Computed values

crystal	symmetry	method	remark	top optical phonon [cm⁻¹]
hexagonal CuSn6Sb2	No. 189	PET-OMat-S (machine-learned potential)	without LO-TO splitting	142
hexagonal LiIBr2	No. 194	WC	without LO-TO splitting	271